{"formula": "atomic Ta adsorbed on Al-terminated Al3Ta(110) precovered with 17.2 Al per nm²", "case": "1.4 nm² cell", "xc": "rev-vdW-DF2", "remark": "the surface itself rearranges; an adsorbed state may be short-lived", "shortest bond from adsorbate Ta to surface Al [Å]": 2.60}